| Compound | System | Functional | Remark | C_Q (e²qQ/h) of ¹⁷O [MHz] | Quadrupolar asymmetry parameter η_Q |
|---|---|---|---|---|---|
| InGaZnO4 with an amorphous structure | O atom (bonded to 4 Zn; 3.76 Å from the defect) at interstitial H (charge +1; as a hydroxyl; nearest metals Zn at 2.4 Å, In at 2.7 Å, In at 2.9 Å, Zn at 2.9 Å and In at 2.9 Å) | r2SCAN | such values missed their lab check; a learned potential made the glass; includes a lasting rearrangement of the glass | 5.00 | 0.15 |